First-principles data

Within PBE, the (010) surface of Ba2Si3Ge (space group Imm2) (4.7 Å film) is found to have a work function φ of 2.2 eV.